First-principles data

When Na₅H₄F [R3̄m] (ε_biax = +0.5% in the (0001) plane) is calculated with mBJ (remark: doubtful), the directional harmonic mean hole mass ⟨1/mh*⟩⁻¹ is 4.746 m_e.